First-principles data

Compound	Symmetry	Theory	Calculated bandgap energy [eV]
Sn₂Cu₅Ag	Pm	DFT-PBE	0.00
HfZrTi2O8	Pm	DFT-PBEsol	2.76